MgV₂ZrO₆ (space group R3, no. 146), neutral vacant oxygen site (site 2 of 2), supercell of 40 atoms / r2SCAN / theoretical widest gap near the Fermi level: 0.336 eV / theoretical gap between filled and empty levels: 0.119 eV